First-principles data

At the PBE+D3(BJ) level, the neutral W_Nb defect in WNbS4 (P-6m2) (24-atom cell) shows an average displacement of first-nearest-neighbor atoms away from the defect site of -0.036 angstrom and a maximum atomic displacement in the host lattice of 0.051 angstrom.

According to DFT (PBEsol), a neutral Ga-on-Al antisite (site 3 of 5) in GaAl5Sb6 (Pm) (24-atom cell) has an average displacement of first-nearest-neighbor atoms away from the defect site of -0.012 angstrom and a maximum atomic displacement in the host lattice of 0.014 angstrom.

At the r2SCAN meta-GGA level, a neutral N vacancy (site 2 of 5) in Sc5Al3N8 (P-6m2) (48-atom cell) shows an average displacement of first-nearest-neighbor atoms away from the defect site of 0.034 angstrom and a maximum atomic displacement in the host lattice of 0.147 angstrom.

According to DFT (PBEsol), the neutral V_Mg defect in AlGaMgO4 (Imma) (28-atom cell) has an average displacement of first-nearest-neighbor atoms away from the defect site of 0.114 angstrom and a maximum atomic displacement in the host lattice of 0.146 angstrom.

According to DFT (PBEsol), the neutral V_Cu defect (site 4 of 4) in ordered Cu3Sn0.5Ge0.5 (Pmm2) (32-atom cell) has an average displacement of first-nearest-neighbor atoms away from the defect site of -0.023 angstrom and a maximum atomic displacement in the host lattice of 0.091 angstrom.

According to DFT (PBEsol), the neutral V_Li defect (10-fold site) in SnCdLi2Ge2 (R3m) (24-atom cell) has an average displacement of first-nearest-neighbor atoms away from the defect site of -0.025 angstrom and a maximum atomic displacement in the host lattice of 0.082 angstrom.

According to r2SCAN+D3(BJ), the neutral Se_Sn defect in SnTiS3Se (P3m1) (24-atom cell) has an average displacement of first-nearest-neighbor atoms away from the defect site of -0.016 angstrom and a maximum atomic displacement in the host lattice of 0.049 angstrom.

According to DFT (PBE), the neutral Tl_Bi defect in BiTlF4 (P21) (24-atom cell) has an average displacement of first-nearest-neighbor atoms away from the defect site of -0.072 angstrom and a maximum atomic displacement in the host lattice of 0.155 angstrom.